DFT results

DFT-r2SCAN predicts that an O atom (bonded to 3 Ga; 2.94 Å from the defect) at an O vacancy holding two H (charge +2; as one H on metal and a hydroxyl; the missing O was bonded to 2 Ga and 2 Zn; nearest metals Ga at 1.9 Å, Zn at 1.9 Å, Ga at 2.4 Å, Zn at 2.5 Å and Zn at 3.3 Å) in amorphous GaZnO_x (Ga/Zn = 2/1) (remark: not checked against measurements; a learned potential made the glass; without the cell's charged background, about 0.2 eV higher per unit of positive charge; with the core hole its sign may differ) has an initial-state ΔBE(O 1s) vs. the O mean in the defect-free film of 0.54 eV and an initial-state O 1s core-level binding energy shift relative to the same atom in the defect-free structure of 0.07 eV.

ωB97M-V//ωB97X-D3(BJ) predicts that gaseous VPhCl3 (name: trichloro(phenyl)vanadium) has an energy of the relaxed cation relative to the cation at the neutral geometry of -0.26 eV and an E(anion, optimized) − E(anion, neutral geometry) of -0.45 eV.

PBE0-D3(BJ)//ωB97X-D3(BJ) gives gas-phase ligand exchange between SiF4 and SiH2I2 to form SiF3I and SiH2FI (remark: not checked against measurements) a ΔH‡(298 K) relative to separated reactants on the singlet surface of 158.8 kJ mol⁻¹.

r²SCAN+rVV10//rev-vdW-DF2 gives CH3OH_ad → CH2OH_ad + H_ad on the (010) facet of ScSi terminated by both Sc and Si (axis lengths c < a < b) (remark: not checked against measurements) a reaction energy E_rxn, non-interacting separate adsorbates of -0.07 eV.

r²SCAN on r²SCAN+rVV10 geometries gives a W atom (bonded to 6 F, and to O of the surface) of intact adsorbed WF6 on AlN (10-10) face with all top aluminum sites singly occupied by OH and all top nitrogen sites singly occupied by hydrogen (coverage 1.08 × 10¹⁴ cm⁻²) (remark: the surface is metastable, as it has a lower form; partly dissociated, with a bond stretched by over 18%; at best metastable, as a reacted form is lower; a bond of the surface opens; less sure, as electrons probably drifted into a level that the hole pulls down) a Bader atomic charge q(W) in the core-hole final state, hole charge counted of 3.13 e and a gain in QTAIM electron population of the adsorbate due to the core hole (exaggerates the charge transfer) of 0.48.

DFT-PBEsol gives (Mg, Nb)-codoped t-Hf0.5Zr0.5O2 (P42/nmc) with dopants on 6.25% and 12.5% of cation sites, respectively (cell and ions relaxed to zero stress, single Hf13Zr13Nb4Mg2O64 SQS cell) (remark: not checked against measurements; the tetragonal cell is distorted, and is tetragonal only on average) a shortest lattice parameter of the pseudocubic cell of 5.042 Å, an intermediate-length cell edge in the pseudocubic setting of 5.047 Å and a longest pseudocubic axis of 5.188 Å.

DFT-r2SCAN predicts that an O atom (bonded to 3 In; 3.14 Å from the defect) at an O vacancy holding one H (charge +1; as H on metal; the missing O was bonded to 4 In; nearest metals In at 2.1 Å, In at 2.1 Å, In at 2.4 Å, In at 2.5 Å and Ga at 3.4 Å) in amorphous InGaO_x (In/Ga = 2/1) (remark: such values missed their lab check; a learned potential made the glass) has a ¹⁷O quadrupolar coupling constant C_Q of 3.73 MHz and an EFG tensor asymmetry of 0.46.

rev-vdW-DF2 gives the band of the O-C stretch of CH3 bonded to O (the 2nd highest in wavenumber of 3 such; one mode per cell) at the reacting site before the step O-Hf(OMe)3* + H2S → O-Hf(OMe)2(SH)* + MeOH (earlier: Hf(OMe)4 monomer binds at O-H and loses OMe as MeOH) on α-cristobalite SiO2(101) with 4.9 single silanols per nm² (1.6 nm² cell) (remark: not checked against measurements) an IR band intensity per simulation cell (electric field along the surface normal) of 31 km/mol.

DFT-r2SCAN predicts that Li at the Ga position (LiGa) in luzonite Ga0.75Al0.25As [P-43m, cubic] (atomically ordered alloy) (remark: the spin is unsure) has an unpaired-spin count for q = 0 of 2, an unpaired-spin count for q = -1 of 1, an unpaired-spin count for q = -2 of 0.0, an on-site magnetic moment of Li in the 0 charge state, integrated over the PAW sphere of 0.04 μ_B and an on-site magnetic moment of Li in the -1 charge state, integrated over the PAW sphere of 0.02 μ_B.

r²SCAN+rVV10 predicts that the etch step *AsH + HCl(g) → Cl (on 1 Ga) + *AsH-H (HCl splitting its H-Cl bond; once the site has reacted with 1 HCl) on adsorbate-free GaAs(110) (1.35 nm² slab model) (remark: not checked against measurements; a barrierless path may exist) has an E(TS) − E(adsorbed reactants) of 0.86 eV, a transition state energy ETS referenced to the free reactants of 0.10 eV and a ΔE‡_rev of 0.54 eV.

RPBE on rescaled r²SCAN geometries gives a free-standing [001] nanowire (d = 0.43 nm) of palladium monosilicide [Pnma, orthorhombic] (Pd3Si3 per period, 6 atoms in total) (remark: partly reconstructed from the ideal cut) a broadened density of states at the Fermi level (EF in the band gap) of 0.0001 states/(eV atom).

HSE06 ΔSCF on r²SCAN geometries predicts that an In atom (with a share of the trapped electrons; neighbours O at 2.06, 2.15, 2.18 and 2.27 Å; nearest metal In at 2.82 Å; 2.25 Å from the defect) at an O vacancy holding one H (charge -1; as H on metal; the missing O was bonded to 3 In; nearest metals In at 1.7 Å, In at 2.0 Å, In at 2.3 Å, In at 2.9 Å and Zn at 3.4 Å) in amorphous InZnO_x (In/Zn = 5/1) (remark: not checked against measurements; a learned potential made the glass; the structure isn't a minimum in HSE06; it may ionize in a larger cell; metals trap two of the electrons, and in HSE06 such forms are almost never as stable as charge +1; without the cell's charged background, about 0.2 eV higher per unit of positive charge) has an In 3d BE shift vs. mean In BE of the defect-free film of -0.47 eV.

harmonic transition-state theory on RPBE//rev-vdW-DF2 predicts that the reaction Ir(EtCp)(cod)* → Ir(EtCp)* + cod* on Ir(211) precovered with 7.7 O per nm² (1.82 nm² cell, cod: 1,5-cyclooctadiene) (remark: any barrier to entering the layer is left out; may be too fast, as any rise to the separated fragments isn't counted) has a log₁₀ of the reaction probability per gas-surface collision at 300 °C, without blocking by the layer of -16.3.

r²SCAN ΔSCF on r²SCAN+rVV10 geometries predicts that a surface O atom (bonded to 3 Zn, and to Zr of the adsorbate; 0.3 Å above the adsorbate-free surface's top heavy atom) beside the adsorbed product of the step Zr(NMe2)4 → Zr(NMe2)3* + NMe2* on pristine wurtzite ZnO(10-10) (coverage 0.75 × 10¹⁴ cm⁻²) (remark: its lab check passed, but had no case like this; the product may have lower forms) has an O 1s BE (vs. E_vac of the adsorbate-free surface, one-point calibration to experiment) of 535.72 eV, an O 1s BE shift from the substrate signal of 0.25 eV, a ΔBE_initial(O 1s) vs. substrate peak of 0.47 eV and an O 1s XPS shift due to final-state effects, measured from the substrate's own peak of -0.22 eV.

DFT-r2SCAN predicts that the N interstitial (N_i) in niobium trialuminide [I4/mmm, tetragonal] (N at its preferred site, with 5 Al and 1 Nb in its coordination shell) has a lowest of the three local vibrational mode energies of N (host atoms fixed) of 59 meV, an intermediate ħω of the three localized N modes in a rigid host lattice of 61 meV and a highest N vibrational frequency ħω in the rigid-lattice approximation of 61 meV.

DD-PBE0 on HSE06 geometries predicts that the W–H complex (W_Hf–H_i) in ordered Hf0.5Zr0.5O2 [Pc, monoclinic] (polar orthorhombic phase, Hf and Zr in alternate (001) planes, charge -2, spin 1/2, about C1 symmetry, nucleus: Zr with 7 O at 2.03 to 2.35 Å, 3.76 Å from the atom with the most spin) (remark: hardly checked against measurements for such a metal; the isotropic part lacks core polarization) has a ⁹¹Zr anisotropic hyperfine coupling constant b (A∥ = a + 2b) of -0.70 MHz.

DFT-r2SCAN gives a Si dangling bond (backed by two Si and one O) with B in place of the Si near the interface of SiO2 on Si0.75Ge0.25(001) strained to Si (0.8 Å into the Si0.75Ge0.25 from interface 2) (remark: one site in one model; not checked against measurements) a passivation reaction energy (negative if exothermic) exchanging atoms with α-rhombohedral B and Si (Fermi level at mid-gap of Si0.75Ge0.25) of -0.44 eV.

harmonic transition-state theory on rev-vdW-DF2 gives the reaction Ti(CH3NCH2)(N(CH3)2)2(Cp)* → Ti(N(CH3)2)2(Cp)* + CH3NCH2* on Si-terminated TiSi(210) (axes b < c < a) (remark: this method missed its lab check on barriers; the barrier may be too low, as DFT didn't follow the whole path) a log10 of the forward rate constant in s⁻¹ at 200 °C of 11.1, a log10 of the forward rate constant in s⁻¹ at 300 °C of 11.4, a log10 of the forward rate constant in s⁻¹ at 400 °C of 11.6 and a log10 of the backward rate constant in site⁻¹ s⁻¹ at 300 °C and unit coverages of -0.4.

r²SCAN ΔSCF on r²SCAN+rVV10 geometries predicts that a Cl atom (bonded to Zr; accepting an H bond from N; one of 2 alike) of intact adsorbed ZrCl4 on β-Si3N4(10-10) with 4.5 NH2 and 4.5 NH per nm² (coverage 0.76 per nm²) (remark: its lab check passed, but had no case like this) has a Cl 2p3/2 BE (vs. E_vac of the adsorbate-free surface, one-point calibration to experiment) of 202.72 eV.

r²SCAN+rVV10 predicts that zinc blende GaN co-doped with 2.08% Li and 4.17% Hf on the cation sites (cell and ions relaxed to zero stress, single Ga45Hf2LiN48 SQS cell) has a cell volume normalized per cation site of 22.93 Å3.

harmonic transition-state theory on rev-vdW-DF2 predicts that Si2H6* scission to SiH3SiH2* + H* on Si-terminated CoSi2 (111) precovered by 4.0 C5H5 (Cp) nm⁻² (lateral cell area: 1.49 nm²) (remark: this method missed its lab check on clean surfaces' barriers; the layer has a lower arrangement that the search missed) has a log10 of the forward rate constant in s⁻¹ at 200 °C of 1.3, a log10 of the forward rate constant in s⁻¹ at 300 °C of 3.1, a log10 of the forward rate constant in s⁻¹ at 400 °C of 4.4 and a log₁₀ of the reaction probability per gas-surface collision at 300 °C, without blocking by the layer of -8.9.

rev-vdW-DF2 on r²SCAN+rVV10 geometries gives the reaction Ge-Ge + H2 → Ge-H + H-Ge of one molecule with one Ge-Ge bond in non-crystalline GeSe (single site chosen for a low-energy TS: bond length 2.7 Å, Ge under attack bound to 3 Se and 1 Ge, departing Ge bound to 2 Se and 2 Ge with angles of 101°, 113° and 127° to that bond) (remark: barely checked against measurements; a learned potential made the glass; other bonds change too; probably about 0.2 eV too low, to judge by coupled cluster on molecules) an ETS (vs. free gas + empty glass) of 0.76 eV and a barrier to reaction from the molecule's energetically most favourable state beside the bond of 0.31 eV.

rev-vdW-DF2 predicts that the band of the Si-H stretch of SiH2 bonded to Cl and Ge (2 modes per cell) at the reacting site after the step SiH3Cl(g) → SiH2Cl* + H* (at the two atoms of one dimer (bare Si and bare Ge)) on clean, 2×1-reconstructed (001) face of silicon (A_cell = 2.4 nm²) (remark: the product may have lower forms) has an intensity-weighted ⟨ν̃_harm⟩ of 2151 cm-1.

PBEsol on r²SCAN geometries predicts that one impact of a neutral 50 eV Ar atom on uncovered Mo(110) substrate (normal incidence, aimed 0.1 Å from the topmost Mo atom, impact parameters 0.10 Å to top-layer Mo and 1.47 Å to Mo lying 2.1 Å below the top, slab temperature 0 K) (remark: not checked against measurements; not converged with the k-mesh; one trajectory, not a mean) has a lasting change in total energy on going from the undisturbed target and free incident particle to the relaxed target plus any departed particles at rest of 3.04 eV.

r²SCAN+rVV10//rev-vdW-DF2 gives the surface reaction Rh(CO)2_ads → Rh(CO)_ads + CO_ads over Rh(100) (remark: the same calculation in rev-vdW-DF2 missed its lab check; an earlier saddle may be higher) an ETS − EIS, with the adsorbed reactant as initial state of 0.11 eV.

harmonic transition-state theory on rev-vdW-DF2 predicts that the bond-breaking step CH3OH* → CH2OH* + H* on oxygen-precovered ruthenium (10-15), 8.9 O nm⁻² (lateral cell area: 1.35 nm²) (remark: this method missed its lab check on clean surfaces' barriers; the layer rearranges into a higher form than its reference, and a lower one may exist; the search may have missed a lower arrangement of the layer; any barrier to entering the layer is left out) has a log₁₀ of the reaction probability per gas-surface collision at 300 °C, without blocking by the layer of -2.9.

optB86b-vdW on r²SCAN geometries predicts that Fe diffusion by exchange with a vacancy in Ru2Al3 [I4/mmm, tetragonal] (on the Al sublattice, in a pair with one Al vacancy) (remark: not checked against measurements; an upper bound; activation energies built on it missed their lab check) has a barrier to migration parallel to the (001) plane of 0.80 eV, an upper bound on the barrier to 3D long-range migration, Em of 2.91 eV and a highest transition-state energy among the impurity hops, referenced to the ground-state impurity–vacancy complex of 0.61 eV.

DD-PBE0 on HSE06 geometries predicts that the Sc–Zn complex (ScGa–ZnGa) in gallium nitride (charge 0, spin 1/2, about Cs symmetry, nucleus: Ga with 4 N at 1.93 to 1.96 Å, 1.95 Å from the atom with the most spin) (remark: the isotropic part lacks core polarization) has an A_iso(⁶⁹Ga) of -78.7 MHz and a dipolar hyperfine coupling T(⁶⁹Ga) (A∥ = A_iso + 2T) of 1.27 MHz.

r²SCAN+rVV10 gives h-BN-like Al0.75Sc0.25N with 6.25% Hf and 2.08% compensating vacancies on the cation sublattice, constrained to be planar (pinned to the wurtzite polymorph's (0001) surface mesh, biaxial in-plane strain of -3%, cation disorder from a single Al32Sc12Hf3N48 SQS) an average effective coordination number of Al of 3.2, a mean bond length at Al sites of 1.795 Å, an average effective coordination number of Sc of 4.0, a mean bond length at Sc sites of 2.006 Å, an average effective coordination number of Hf of 4.3 and a mean bond length at Hf sites of 2.005 Å.

PBEsol on rescaled r²SCAN geometries predicts that F bound to the V vacancy in vanadium disilicide [P6222, hexagonal] (V vacancy creation plus F insertion beside 3 Si, chemical potentials set by F2 gas and pure vanadium) (remark: not checked against measurements) has a solution energy E_sol excluding zero-point energy of 1.96 eV and a ZPE-corrected solution energy (ZPE from r2SCAN) of 1.98 eV.

DFT-HSE06 gives an O vacancy near the interface of orthorhombic Hf0.5Zr0.5O2(100) on amorphous Al2O3 (3.3 Å into the orthorhombic Hf0.5Zr0.5O2 from interface 1, at a site bonded to 1 Hf + 2 Zr) (remark: one site in one model) a net spin moment of the cell at charge -2 of 0.00 μ_B and a minimum cross-vacancy Zr-Hf distance, q = -2 of 2.98 Å.

DFT-r2SCAN predicts that Al at the C position (AlC) in 4H-silicon carbide (at the k site of C, total magnetic moment 1 μ_B for q = +4 and 2 μ_B for q = +3) (remark: it has rearranged away from the named sites; the spin is unsure; a lower electronic state was found; one vibration describes it poorly; one charge would lose its carrier to a band; such barriers missed their lab check, and real ones can be far lower) has a classical hole-capture energy barrier from the crossing of the configuration-coordinate curves, initial charge +3 of 0.55 eV.